Computed values

the reaction Hf(cyclo[C(CH2)CHCHCHCH])(CH3O)(MeCp)(CH3)* → Hf(CH3O)(MeCp)(CH3)* + cyclo[C(CH2)CHCHCHCH]* on Hf/N-terminated HfN(100) was studied in rev-vdW-DF2 (remark: the saddle has no imaginary mode on a rigid slab), where its breaking Hf-C bond distance at the TS equals 3.06 Å, its net charge on the adsorbate at the saddle point (Bader partitioning) equals -1.47 e and its ZPE difference between transition state and initial state equals -0.07 eV.